A neutral vacant lanthanum site in La3Ir2 (space group #148) (3a site (0, 0, 0), La-rich conditions) was studied in r2SCAN, where its unrelaxed E_form equals 2.31 eV. Within r2SCAN, the Rh2MoO6 (100) surface (space group #136) (terminated by 3 O over Rh2Mo) is found to have a work function Φ of 5.98 eV. the GaV2O5 (01-1) surface (space group #2) (terminated by Ga over a half-occupied layer of O, O and V, from the bulk band edges) was studied in r2SCAN, where its conduction band minimum below the vacuum level equals 4.82 eV. Within r2SCAN, a self-trapped electron in Ba3Nb2O2(PO4)4 (space group #2) is found to have a self-trapping energy of 0.99 eV, an energy level below the conduction band minimum of 2.06 eV, an energy cost of the lattice distortion of 1.07 eV and a hopping energy barrier E_hop of 0.33 eV. Within r2SCAN+rVV10, YMo6Te8 (space group R-3) is found to have a formation energy from the elements of -0.46 eV atom⁻¹. H vacancy in K2Sn(NH2)6 (space group R-3) (site 18f at 0.04 0.76 0.3) was studied in r2SCAN with HSE06 band edges, where its PL FWHM (300 K, hole capture, initial charge -1) equals 0.59 eV. Within r2SCAN, the (110) surface of FeSi-type RuSi (space group P213) (ending in Si over RuSi, from the bulk band edges) is found to have an ionization potential of 5.24 eV. An iodine interstitial in Rb3Tl2I5 (space group #12) was studied in r2SCAN+rVV10 with HSE06 band edges, where its acceptor level (0/−1) above E_v equals 1.90 eV and its acceptor level (0/−1) below E_c equals 1.91 eV. Within r2SCAN, the (10-11) surface of Ca2RhZn3 (space group R-3m) (ending in Zn over Ca) is found to have a work function Φ of 3.13 eV. A selenium dopant on a phosphorus site in In4AsP3 (space group #38) (4d (0, 0.25, 0.62), growth limit minimizing the defect's ΔH_f) was studied in r2SCAN+rVV10 with HSE06 band edges, where its defect formation energy at mid-gap equals -0.12 eV. Interstitial H in Sc2(SeO3)2(SeO4) (space group P21/c) (in equilibrium with the phases into which the crystal would decompose) was studied in r2SCAN with HSE06 band edges, where its formation energy at the VBM for charge state +1 equals -1.59 eV, its formation energy at the VBM for charge state 0 equals 2.13 eV and its formation energy at the VBM for charge state -1 equals 4.64 eV. Within r2SCAN, the (111) surface of Ta3Zn2N (space group P4132) (ending in Ta3N3 over 3 Ta) is found to have a work function Φ of 3.99 eV. A carbon dopant on an oxygen site complexed with a tin dopant on an indium site in bixbyite In2O3 was studied in HSE06, where its μ_spin(q = +2) equals 1 μB and its μ_spin(q = 0) equals 1 μB. Within r2SCAN with HSE06 band edges, a fluorine interstitial in rhombohedral SmOF (in the growth regime where the defect forms most readily) is found to have a formation energy at the VBM for charge state +1 of 0.46 eV and a formation energy at the VBM for charge state -1 of 3.26 eV. A dilute Au solute in Bi2Ir2O7 (space group #227) was studied in r2SCAN (remark: it replaces Bi), where its dissolution energy at saturation equals 0.74 eV and its ΔV equals -3.8 Å³ per solute atom. the Bi4In2S9 (0001) surface (space group #165) (terminated by Bi over 3 S and Bi, from the bulk band edges) was studied in r2SCAN+rVV10, where its ionization potential equals 4.74 eV. A lithium dopant on a strontium site in paracelsian-type SrGa2Si2O8 (in the growth regime where the defect forms most readily) was studied in r2SCAN with HSE06 band edges (remark: further charges may be stable), where its formation energy at the VBM for charge state +1 equals 3.35 eV, its formation energy at the VBM for charge state 0 equals 2.63 eV and its formation energy at the VBM for charge state -1 equals 4.37 eV. A neutral O vacancy in Gd2Ru2O7 (space group Fd-3m) (site 48f at 0.42 0.12 0.12, O-rich) was studied in r2SCAN, where its unrelaxed E_form equals 4.63 eV and its variation of the total magnetic moment equals 0.0 μB. Within r2SCAN, the (010) surface of Sb6O7(SO4)2 (space group Ccc2) (ending in O over Sb, from the bulk band edges) is found to have a conduction band minimum below the vacuum level of 2.93 eV. Br on S's site in SrS2 (space group I4/mcm) (in the growth that favours it most) was studied in r2SCAN with HSE06 band edges, where its formation energy at the VBM for charge state +1 equals 1.00 eV, its formation energy at the VBM for charge state 0 equals 1.64 eV and its formation energy at the VBM for charge state -1 equals 2.64 eV. Within r2SCAN+rVV10 with HSE06 band edges, In3AsP2 (space group #9) is found to have a p-type pinning energy E_pin(p) − E_VBM of -0.58 eV and an n-type doping limit below the CBM of -0.90 eV. Within r2SCAN with HSE06 band edges, antisite sulfur on the zinc sublattice in cubic ZnIn2S4 (remark: further charges may be stable) is found to have a ZPL of the conduction-band-to-defect transition (initial charge state +1) of 1.49 eV, a relaxation energy E_rel (electron capture, initial charge +1) of 0.50 eV, a mean energy of the phonons coupled to electron capture by a center of charge +1 of 24 meV, a classical barrier for nonradiative electron capture in the +1 charge state of 0.48 eV, an emission peak energy for radiative electron capture in charge state +1 of 0.98 eV and a PL FWHM (300 K, electron capture, initial charge +1) of 0.39 eV. Hydrogen in an interstitial position in 2H-WTe2 (space group #194) (in the growth regime where the defect forms most readily) was studied in r2SCAN+rVV10 with HSE06 band edges, where its defect formation energy at mid-gap equals 1.14 eV. The (10-10) surface of Au2NbVS4 (space group P-6m2) (ending in Nb over Au2S4 and, on the other side, ending in V over Au2S4) was studied in r2SCAN, where its average surface energy equals 0.93 J/m² and its mean direction-averaged surface stress (tensile positive) equals -0.1 N/m. Within r2SCAN with HSE06 band edges, a vanadium dopant on a silicon site in Ba3SiO5 (space group #140) is found to have an unpaired-electron count n_unp at a net charge of +1 of 0.00, an unpaired-electron count n_unp at a net charge of 0 of 1, an unpaired-electron count n_unp at a net charge of -1 of 2 and an unpaired-electron count n_unp at a net charge of -2 of 3. A vacant silicon site in BaSiN2 (space group #64) was studied in HSE06, where its transition level (−3/−4) above E_v equals 2.14 eV and its transition level (−3/−4) below E_c equals 1.98 eV. Within r2SCAN, the Mn5GaSe8 (100) surface (space group #216) (terminated by a half-occupied layer of Ga over Mn2Se2) is found to have a work function Φ of 5.47 eV. the Hf2Zr2C3 (001) surface (space group #12) (terminated by Hf over C) was studied in r2SCAN, where its scalar surface stress ½ Tr f (positive if tensile) equals 1.4 N/m. Antisite tin on the selenium sublattice in α-SnSe (in the growth regime where the defect forms most readily) was studied in r2SCAN+rVV10 with HSE06 band edges (remark: further charges may be stable), where its formation energy at the VBM for charge state -2 equals 2.88 eV. Within r2SCAN, the Y3Zn9Al2 (011) surface (space group #71) (terminated by a half-occupied layer of Zn over Zn and YZnAl) is found to have a work function Φ of 4.06 eV. Within r2SCAN+rVV10, the MoSeS (0001) surface (space group #187) (terminated by S over Mo, from the bulk band edges) is found to have a conduction band minimum below the vacuum level of 4.74 eV. the LaInPO (01-12) surface (space group #166) (terminated by In over P) was studied in r2SCAN, where its surface energy γ equals 0.86 J/m².